Ir (space group Fm-3m), free-standing 2.22 nm thick (111) film, 10 atomic layers; PBEsol on rescaled r2SCAN geometries (remark: this method missed its lab check on elements' work functions); electron work function: 5.66 eV
Mo (space group Im-3m), free-standing 1.26 nm diameter [100] nanowire, 25 atoms per repeat; r²SCAN (remark: this method missed its lab check on elements' work functions); electron work function: 4.18 eV
osmium (space group P6$_3$/mmc), freestanding (11$\bar{2}$0) thin film (t = 1.1 nm), 8 atomic layers; PBEsol on rescaled r2SCAN geometries (remark: this method missed its lab check on elements' work functions; the relaxation wasn't fully converged); electron work function: 4.86 eV
Al3Sc (space group Pm-3m), free-standing 0.8 nm diameter [100] nanowire, 12 atoms per repeat, as Al9Sc3; PBEsol on rescaled r2SCAN geometries (remark: this method missed its lab check on elements' work functions); electron work function: 3.81 eV
Al(CH$_3$) adlayer on the Al-terminated RuAl(100) surface, 1.07 nm² cell; rev-vdW-DF2 (remark: lies above a mixture of thinner and denser layers in rev-vdW-DF2); work function Φ at 1.9 nm⁻²: 3.79 eV; work function Φ at 2.8 nm⁻²: 3.71 eV; work function Φ at 3.7 nm⁻²: 3.67 eV; average QTAIM (Bader) charge per adsorbate at 3.7 nm⁻²: -0.20 e; work function Φ at 5.6 nm⁻²: 4.11 eV; average QTAIM (Bader) charge per adsorbate at 5.6 nm⁻²: -0.09 e
nickel disilicide (space group Fm$\bar{3}$m), freestanding (111) thin film (t = 1.24 nm), 12 atomic layers, both faces Si-terminated and cut 0.78 Å above the next Ni layer, with 8 Cl atoms/nm² adsorbed in an ordered layer on the top face; RPBE on rescaled r2SCAN geometries (remark: this method missed its lab check on elements' work functions); average work function of the top and bottom surfaces: 4.98 eV
SiCl adlayer on the Ni/Si-terminated NiSi(010) surface (b < a < c), 1.16 nm² cell; rev-vdW-DF2; work function Φ at 8.7 nm⁻²: 5.36 eV; average QTAIM (Bader) charge per adsorbate at 8.7 nm⁻²: 0.15 e
CH$_3$O adlayer on the Si-terminated CoSi$_2$(111) surface, 1.12 nm² cell; rev-vdW-DF2 (remark: lies above a mixture of thinner and denser layers in rev-vdW-DF2); work function Φ at 3.6 nm⁻²: 4.26 eV; average QTAIM (Bader) charge per adsorbate at 3.6 nm⁻²: -0.79 e; work function Φ at 5.4 nm⁻²: 4.00 eV; average QTAIM (Bader) charge per adsorbate at 5.4 nm⁻²: -0.79 e
pseudomorphic Mo on bare TiN(111), ending in Ti, 1 monolayer; r2SCAN+rVV10 (remark: the slab's magnetism may be an artefact); E$_{vac}$ − E$_F$: 4.73 eV; d$_{min}$(first layer–Ti_sub): 2.65 Å; q$_{Bader}$ per atom (first layer): -0.54 e; top-layer spin magnetic moment per atom (Hirshfeld, absolute value): 0.00 Bohr magnetons; top-layer d-band center, ε$_d$ − E$_F$: 0.19 eV
Al$_3$Ti(110)-Al surface carrying an atomic C adlayer, 1.4 nm² cell; rev-vdW-DF2 (remark: the surface itself rearranges; at best metastable in rev-vdW-DF2; lies above a mixture of thinner and denser layers in rev-vdW-DF2); work function Φ at 6.4 nm⁻²: 4.29 eV
copper (space group Fm$\bar{3}$m), freestanding (100) thin film (t = 3.04 nm), 17 atomic layers; PBEsol on rescaled r2SCAN geometries (remark: this method missed its lab check on elements' work functions); electron work function: 4.64 eV
pseudomorphic iridium on TiN(111) with a complete oxygen monolayer in the next nitrogen sites, 1 monolayer; r2SCAN+rVV10 (remark: an idealized termination); E$_{vac}$ − E$_F$: 4.87 eV; d$_{min}$(first layer–O_sub): 1.97 Å; q$_{Bader}$ per atom (first layer): 0.19 e; top-layer spin magnetic moment per atom (Hirshfeld, absolute value): 0.00 Bohr magnetons; top-layer d-band center, ε$_d$ − E$_F$: -1.38 eV
Si-terminated TiSi(210) (unit cell with b < c < a) with an adsorbed layer of SiH, 0.97 nm² cell; rev-vdW-DF2; work function Φ at 14.4 nm⁻²: 4.45 eV; average QTAIM (Bader) charge per adsorbate at 14.4 nm⁻²: -0.19 e; work function Φ at 15.4 nm⁻²: 4.48 eV; average QTAIM (Bader) charge per adsorbate at 15.4 nm⁻²: -0.18 e
pseudomorphic Ag/Ir(110), 3 monolayers; r2SCAN+rVV10; E$_{vac}$ − E$_F$: 4.23 eV; d$_{min}$(first layer–Ir_sub): 2.83 Å; q$_{Bader}$ per atom (first layer): 0.08 e; top-layer spin magnetic moment per atom (Hirshfeld, absolute value): 0.00 Bohr magnetons; top-layer d-band center, ε$_d$ − E$_F$: -4.35 eV
adlayer of 1,5-cyclooctadiene on the Pt(111) surface, 1.69 nm² cell, cod: 1,5-cyclooctadiene; rev-vdW-DF2 (remark: at best metastable in rev-vdW-DF2; a forced packing, past saturation); work function Φ at 4.7 nm⁻²: 4.03 eV; average QTAIM (Bader) charge per adsorbate at 4.7 nm⁻²: -0.03 e
silver (space group Fm$\bar{3}$m), free-standing wire, 2.04 nm across and running along [110],, 55 atoms per repeat; RPBE on rescaled r2SCAN geometries (remark: this method missed its lab check on elements' work functions); electron work function: 4.06 eV
pseudomorphic Co overlayer on clean cubic TaN(100), 2 monolayers; r2SCAN+rVV10 (remark: includes a change of the substrate itself; a soft, vacancy-free slab, unlike the real crystal; the slab's layers can slide, which moves energies by 0.2 eV); E$_{vac}$ − E$_F$: 4.47 eV; d$_{min}$(first layer–N_sub): 2.06 Å; q$_{Bader}$ per atom (first layer): -0.15 e; top-layer spin magnetic moment per atom (Hirshfeld, absolute value): 2.14 Bohr magnetons; top-layer d-band center, ε$_d$ − E$_F$: -1.98 eV
CH$_3$-covered Sc/Si-terminated ScSi(010) (c < a < b setting), 1.16 nm² cell; rev-vdW-DF2; work function Φ at 0.9 nm⁻²: 3.07 eV; average QTAIM (Bader) charge per adsorbate at 0.9 nm⁻²: -0.67 e; work function Φ at 3.4 nm⁻²: 3.40 eV; average QTAIM (Bader) charge per adsorbate at 3.4 nm⁻²: -0.64 e; work function Φ at 5.2 nm⁻²: 3.87 eV; average QTAIM (Bader) charge per adsorbate at 5.2 nm⁻²: -0.62 e
NH/Ru(10$\bar{1}$1), 0.93 nm² cell; rev-vdW-DF2; work function Φ at 1.1 nm⁻²: 4.89 eV; average QTAIM (Bader) charge per adsorbate at 1.1 nm⁻²: -0.69 e; work function Φ at 4.3 nm⁻²: 4.04 eV; average QTAIM (Bader) charge per adsorbate at 4.3 nm⁻²: -0.69 e; work function Φ at 7.6 nm⁻²: 3.29 eV; average QTAIM (Bader) charge per adsorbate at 7.6 nm⁻²: -0.68 e
surface-bound CH$_3$C on the mixed Al/Rh-terminated (110) plane of RhAl, 1.01 nm² cell; rev-vdW-DF2 (remark: at best metastable in rev-vdW-DF2; a forced packing, past saturation); work function Φ at 11.9 nm⁻²: 3.06 eV; average QTAIM (Bader) charge per adsorbate at 11.9 nm⁻²: -0.81 e
NH$_2$ adsorbate layer on the Si termination of hexagonal MoSi$_2$(10$\bar{1}$1), 1.07 nm² cell; rev-vdW-DF2 (remark: the surface itself rearranges; lies above a mixture of thinner and denser layers in rev-vdW-DF2); work function Φ at 5.6 nm⁻²: 2.71 eV; average QTAIM (Bader) charge per adsorbate at 5.6 nm⁻²: -0.76 e
adlayer of iPr-amd on Al/Ni-terminated NiAl(110), 1.64 nm² cell, iPr-amd: N,N'-diisopropylacetamidinate; rev-vdW-DF2 (remark: a forced packing, past saturation); work function Φ at 2.4 nm⁻²: 2.91 eV; average QTAIM (Bader) charge per adsorbate at 2.4 nm⁻²: -0.89 e
H/IrSi(011), Si-terminated, axes b < a < c, 1.57 nm² cell; rev-vdW-DF2 (remark: the thin slab's top layer has slid); work function Φ at 15.3 nm⁻²: 4.94 eV; average QTAIM (Bader) charge per adsorbate at 15.3 nm⁻²: -0.26 e
Si/δ-Ni$_2$Si(100), Ni-terminated, axes b < a < c, 1.05 nm² cell; rev-vdW-DF2 (remark: the surface itself rearranges; at best metastable in rev-vdW-DF2); work function Φ at 21.0 nm⁻²: 4.31 eV; average QTAIM (Bader) charge per adsorbate at 21.0 nm⁻²: 0.11 e
platinum silicide (space group Pnma), free-standing wire, 0.44 nm across and running along [001],, 6 atoms per repeat, as Pt3Si3; r²SCAN (remark: this method missed its lab check on elements' work functions; partly reconstructed from the ideal cut; counted from a Fermi level inside its gap); electron work function: 4.52 eV
pseudomorphic Ta/W(100), 2 monolayers; r2SCAN+rVV10 (remark: the slab's magnetism may be an artefact); E$_{vac}$ − E$_F$: 4.28 eV; d$_{min}$(first layer–W_sub): 2.77 Å; q$_{Bader}$ per atom (first layer): 0.42 e; top-layer spin magnetic moment per atom (Hirshfeld, absolute value): 0.01 Bohr magnetons; top-layer d-band center, ε$_d$ − E$_F$: 0.65 eV
pseudomorphic Os/Au(110), 3 monolayers; r2SCAN+rVV10 (remark: two layers have merged into one denser, buckled layer); E$_{vac}$ − E$_F$: 4.96 eV; d$_{min}$(first layer–Au_sub): 2.77 Å; q$_{Bader}$ per atom (first layer): 0.19 e; top-layer spin magnetic moment per atom (Hirshfeld, absolute value): 0.00 Bohr magnetons; top-layer d-band center, ε$_d$ − E$_F$: -1.77 eV
cobalt monosilicide (space group P2$_1$3), free-standing wire, 0.42 nm across and running along [110],, 8 atoms per repeat, as Co4Si4; RPBE on rescaled r2SCAN geometries (remark: this method missed its lab check on elements' work functions; partly reconstructed from the ideal cut; counted from a Fermi level inside its gap); electron work function: 4.36 eV
bare tungsten(110), inhibitor layer of butylamine (bound by BuNH2 → C4H10N* + ½ H2), 1.48 nm² cell, 0.7 molecules per nm²; r2SCAN+rVV10 (remark: this form may be reached only by further steps); E$_{vac}$ − E$_F$: 4.37 eV
niobium arsenide (space group I4$_1$md), freestanding (001) thin film (t = 1.77 nm), 12 atomic layers, unlike faces with the top one Nb-terminated, with 8.3 H atoms/nm² adsorbed in an ordered layer on the top face; r²SCAN (remark: this method missed its lab check on elements' work functions; magnetic here, unlike the bulk, perhaps spuriously); average work function of the top and bottom surfaces: 5.21 eV
epitaxial Ag film lattice-matched in plane to single-layer WSe$_2$, 1 monolayer; r2SCAN+rVV10; E$_{vac}$ − E$_F$: 4.95 eV; d$_{min}$(first layer–Se_sub): 2.87 Å; q$_{Bader}$ per atom (first layer): 0.03 e; top-layer spin magnetic moment per atom (Hirshfeld, absolute value): 0.00 Bohr magnetons; top-layer d-band center, ε$_d$ − E$_F$: -3.61 eV
isolated Fe atom on a suspended pristine 1T-TiS$_2$ monolayer, where it lands, in a periodic sheet of 48 atoms; r2SCAN+rVV10; work function on the side with the atom: 5.57 eV